Simulation summary

Sc3As2 (#62) | DFT (r2SCAN) | λ 0.24 | relative contribution of the three lowest phonon branches to λ 10 % | SC transition temperature (Tc) 0.00 K | Tc (anisotropic) 0.00 K | Sommerfeld constant γ including the electron-phonon factor (1 + λ) 8.7 mJ/(K² mol of formula units) | total density of states at EF (spin up + spin down) 0.59 per eV per atom
Ba3Al10GeO20 (#12) | DFT (r2SCAN) | phonon contribution to the Helmholtz free energy (T = 50 K) 82 meV/atom | phonon contribution to the Helmholtz free energy (T = 100 K) 81 meV/atom | phonon contribution to the Helmholtz free energy (T = 200 K) 74 meV/atom | phonon contribution to the Helmholtz free energy (T = 298 K) 61 meV/atom | phonon contribution to the Helmholtz free energy (T = 600 K) -13 meV/atom | phonon contribution to the Helmholtz free energy (T = 1000 K) -164 meV/atom